First-principles data

interstitial Ru in amorphous Ge2As3Se5, charge state 0, ground-state site in each structural model, averaged over models / DFT-r2SCAN (remark: this method missed its lab check; a learned potential made the glass; the guest binds to a flaw of the glass in some cells) / minimum interatomic distance to Ru 2.41 Å